## MnCo5Ga4 [R-3m], (11-20) surface
PET-MAD results
MLIP molecular adsorption energy of N2 (MLIP-relaxed structures): -0.89 eV

## Mn5In2Si [I4/mmm], (114) surface
PET-MAD results
MLIP molecular adsorption energy of N2 (MLIP-relaxed structures): -2.14 eV